DFT results

Sr2AgAuO4 in C2/m, -0.5% biaxial strain in the (100) plane; HSE06; longest distance from Sr to its first shell of neighbours 2.583 Å; strain normal to the (100) plane 0.415 %
Cd4Zn3S6Se in R3m, at 4 GPa; MACE-MPA-0 (machine-learned potential) (remark: without LO-TO splitting); highest zone-center phonon frequency 339 cm⁻¹
yttrium titanium phosphide (YTiP2) in R-3m; HSE06 (remark: without LO-TO splitting); highest zone-center phonon frequency 359 cm⁻¹
magnesium aluminum oxide (MgAl2O4) in Imma; r2SCAN; formation energy -3.22 eV per atom [lab value: MgAl2O4 (spinel, Fd-3m): formation enthalpy -552.8 kcal/mol (298 K)]
Cu2TeI6 in R-3; rVV10; computed band gap 0.84 eV
AgZn2GaSe4 in I-42m; PET-OMat-S+D3(BJ) (machine-learned potential) (remark: without LO-TO splitting); highest zone-center phonon frequency 248 cm⁻¹
Rh2CuAl3 intermetallic in P4/mmm; optB88-vdW; volume 13.7 Å³ per atom
Bi2InTeSe3Cl in Cm; MS-PBEl (remark: doubtful: it includes the strain energy of another functional's geometry); energy of mixing from Bi2InSe4Cl and Bi2InTe4Cl in the C2/m structure -5.580 meV/atom
Sc3Ru2Cu in P4/mmm; TPSS; computed band gap 0.00 eV
GaSiO3 in P-31m; LDA (remark: doubtful: it includes the strain energy of another functional's geometry); formation energy -2.64 eV per atom
Pt8Cu intermetallic in I4/mmm; PBEsol; bulk modulus 276 GPa
calcium lead telluride (CaPbTe2) in P4/mmm; vdW-DF3-opt2; hole mass (harmonic mean over directions) 0.128 m_e